ZnGeN2 (space group Pmc21)
functional: HSE06 hybrid DFT
computed band gap: 2.8 eV
expt.: ZnGeN2 (Pna21): band gap 3.2 eV

tetragonal BaLa2O7Ti2 (space group No. 139)
functional: r2SCAN meta-GGA
remark: the magnetic order is undecided
magnetic moment: 0.0 μB/atom

monoclinic Cl4Cr2MgO2 (space group No. 14)
functional: r²SCAN+rVV10
volume: 18 Å³/atom

B2 HfCo (space group Pm-3m)
functional: r2SCAN meta-GGA
shear modulus: 86 GPa
Young's modulus: 216 GPa